Computed values

CaLaAl3O7 (P21)
functional: r²SCAN
elastic constant (C44): 77.3 GPa
elastic constant (C55): 46.6 GPa
elastic constant (C66): 38.3 GPa
elastic constant (C15): 2.1 GPa
elastic constant (C25): 5.4 GPa
elastic constant (C35): -1.3 GPa

Rb3PO4 (Pnma)
functional: r²SCAN
elastic constant (C44): 20.3 GPa
elastic constant (C55): 17.8 GPa
elastic constant (C66): 22.2 GPa